Simulation summary

According to r2SCAN meta-GGA, a Ga atom (bonded to 4 O; 3.72 Å from the defect) at an O vacancy (charge +2; the missing O was bonded to 2 Ga and 2 Zn; nearest metals Ga at 1.8 Å, Ga at 2.4 Å, Zn at 2.5 Å, Zn at 2.8 Å and Zn at 2.8 Å) in a-GaZnO (Ga:Zn = 1:1) (remark: not checked against measurements; a learned potential made the glass; includes a lasting rearrangement of the glass; without the cell's charged background, about 0.2 eV higher per unit of positive charge; with the core hole its sign may differ) has a Ga 1s binding energy shift in the initial-state approximation, relative to the Ga mean in the pristine film of 0.35 eV and an initial-state contribution to the Ga 1s binding energy shift, referenced to the same atom with no defect present of 0.45 eV.
At the LAK on r²SCAN geometries level, an O atom (neighbours Ga at 1.89 Å (which has 3 O), Ga at 1.95 Å (4 O), Ga at 1.97 Å (6 O), Zn at 2.04 Å (4 O); 2.46 Å from the defect) at an O vacancy (charge +1; the missing O was bonded to 3 Ga and 1 Zn; nearest metals Ga at 1.7 Å, Ga at 2.1 Å, Ga at 2.1 Å, Zn at 2.7 Å and Ga at 3.5 Å) in a-GaZnO (Ga:Zn = 5:1) (remark: a learned potential made the glass; this form is never the stable one in HSE06) shows a spin-up minus spin-down s-electron count in the atomic PAW sphere of 0.006 electrons and a p contribution to the atom's net spin in its projector augmented-wave (PAW) sphere of 0.053 electrons.
According to LAK on r²SCAN geometries, an In atom (bonded to 6 O; 3.96 Å from the defect) at an O vacancy holding one H (charge +1; as H on metal; the missing O was bonded to 1 In, 1 Ga and 1 Zn; nearest metals Ga at 1.8 Å, In at 2.1 Å, Zn at 2.4 Å, In at 3.2 Å and Zn at 3.3 Å) in amorphous In-Ga-Zn oxide (In:Ga:Zn = 4:2:3) (remark: such values missed their lab check, which had only other elements; a learned potential made the glass) has a ¹¹⁵In nuclear quadrupole coupling constant (C_Q) of -106 MHz.
According to r2SCAN meta-GGA, an O atom (bonded to 1 In and 3 Zn at 1.98 to 2.12 Å) in a-InZnO (In:Zn = 1:3) (defect-free quenched configuration #4) (remark: such values missed their lab check; a learned potential made the glass; the sign means little, as η is near 1) has a ¹⁷O NMR quadrupolar coupling parameter C_Q of 1.28 MHz and an asymmetry ηQ of the quadrupole coupling tensor of 0.92.
According to optB88-vdW on rev-vdW-DF2 geometries, an ordered monolayer of the alkyne C14H26 (R-C≡CH → RCC* + ½ H2, R = dodecyl) on unmodified cobalt (0001) (surface density 4.76 molecules per nm², 1 in each cell) (remark: this kind of calculation missed its lab check; such changes were mostly too negative; noisy by about 0.05 eV) has a ΔΦ of -1.34 eV.
According to harmonic transition-state theory on rev-vdW-DF2, CH3C(C)CH2* → CH3C(C)CH* + H* on Ru(0001) (remark: this method missed its lab check on barriers) has a log10 k_fwd (s⁻¹) at 200 °C of 10.6, a log10 k_fwd (s⁻¹) at 300 °C of 11.1, a log10 k_fwd (s⁻¹) at 400 °C of 11.4 and a lg(k_rev/s⁻¹) at 300 °C, site-normalised, unit coverages of 7.9.
At the transition-state theory on optB88-vdW//r²SCAN+rVV10 level, the reaction O-H* + SiMe2(nOct)(NMe2) → O-SiMe2(nOct)* + HNMe2 (SiMe2(nOct)(NMe2) = (dimethylamino)dimethyl(octyl)silane) on OH-terminated amorphous SiO2 (4.1 OH nm⁻²) (10 Pa gas pressure, 2.90 nm² cell) (remark: r2SCAN+rVV10 missed its lab check on sticking probabilities; a lower path may exist; no saddle was found; one patch of a glass that a learned potential made; the slab has a lower form) shows a log10 of the reactive sticking probability at 250 °C of -0.2.
According to r²SCAN+rVV10 + SOC, C adatom on freestanding monolayer 1T-PtSe2 (remark: the same atoms are lower as another defect; an unsure charge correction; such values missed their lab check) has a transition level ε(+2/+1) measured from the VBM of -0.74 eV, a transition level ε(+2/+1) measured down from the CBM of 2.14 eV and a defect level ε(+2/+1) with respect to the vacuum level of -6.49 eV.
At the r2SCAN meta-GGA level, substitutional Ti on the Al site at the metastable variant of the Σ5 (310)[001] symmetric tilt grain boundary in θ-CuAl2 (Al-site substitution, d = 1.1 Å from the GB plane, GB area per solute 0.91 nm²) (remark: not checked against measurements) shows an energy change on moving the solute from a substitutional site in bulk CuAl2 to the segregation site of -0.30 eV.
At the HSE06-D3(BJ)//r²SCAN+rVV10 with a ωB97M-V cluster correction level, the reaction SiH3(g) + Cl* → SiH3Cl(g) (abstraction by a radical) at a surface Si atom that is rebonded to a step on Cl-passivated Si(001)-(2×1) with rebonded SB step edges (periodic surface cell, 4.73 nm²) (remark: r2SCAN+rVV10 missed its lab check on barriers; a barrierless path may exist) shows an overall energy barrier including desorption (largest rise from any state to a later one) of 0.45 eV.
At the LAK on r²SCAN geometries level, a Zn atom (neighbours O at 1.97, 1.98 and 2.17 Å; H at 1.53 Å; nearest metal Zn at 2.83 Å; 1.53 Å from the defect) at interstitial H (charge -1; as H on metal; nearest metals Zn at 1.5 Å, In at 2.0 Å, In at 3.3 Å, Zn at 3.6 Å and In at 3.7 Å) in amorphous indium gallium zinc oxide with an atomic ratio of In:Ga:Zn = 1:1:2 (remark: such values missed their lab check; a learned potential made the glass; usually not the lowest form at this charge; includes a lasting rearrangement of the glass) shows a ⁶⁷Zn quadrupolar coupling constant C_Q of -35.4 MHz and an asymmetry ηQ of the quadrupole coupling tensor of 0.83.
At the r²SCAN+rVV10 level, one H2O molecule in a-SiCN:H (39 at.% H, Si36N22C28H54) (one amorphous cell, at the diffusion path's bottleneck, nearest atom 1.24 Å from its center in the gas-free matrix, minimum penetrant–matrix distance H–N 1.76 Å) (remark: not checked against measurements; the glass is a bond-switching model; for the intact gas, which may also react with the glass) shows an ETS − E_gas for permeation (TS: highest point of the easiest path through the glass, gas: free-gas reference state) of 0.78 eV, an Ea for diffusion (highest transition state on the easiest route through the glass vs. the most stable site) of 1.51 eV and a permeation-barrier zero-point correction ΔE_ZPE of 0.10 eV.
According to rev-vdW-DF2, Ta3O8 (Pmma) (remark: not checked against measurements; open d shells are described poorly without a U) has an enthalpy of formation at 298 K from solid Ta and O2 gas at 1 bar (harmonic approximation) of -2.766 eV/atom.
According to HSE06 + Boltzmann transport with a constant mean free path, B6Rh8Sr3 (Fmmm, #69) (relaxed using the r2SCAN functional, a the shortest axis and c the longest) (remark: the same calculation in r2SCAN missed its lab check) has an ordinary RH (B ∥ a, B → 0, 295 K) of 9.16 ×10⁻¹⁰ m³/C, a low-field Hall coefficient R0 for H ∥ b at T = 295 K of 5.05 ×10⁻¹⁰ m³/C, an ordinary Hall resistivity per unit field ρH/B at 295 K for weak B along c (negative for electron-like conduction) of 3.73 ×10⁻¹⁰ m³/C and a direction-averaged ordinary low-field Hall coefficient RH at 295 K (negative for electrons) of 5.98 ×10⁻¹⁰ m³/C.
At the r²SCAN on r²SCAN+rVV10 geometries level, intact adsorbed MeSH on Ir(111) (clean surface) (surface coverage 0.98 nm⁻²) shows a WF after adsorption of 4.53 eV.
At the r²SCAN with HSE06 band edges level, O-site H in t-zirconia (under the most favourable growth conditions for the dopant, Δμ_H = -0.71 eV and Δμ_O = -5.33 eV relative to the elemental phases) (remark: not checked against measurements) shows an E_form at the VBM (q = +3) of -10.47 eV, an E_form at the VBM (q = +1) of -4.11 eV, an E_form at the VBM (q = -1) of 6.04 eV, an E_form at the VBM (q = -2) of 11.20 eV and a formation energy for EF in the middle of the band gap of -1.91 eV.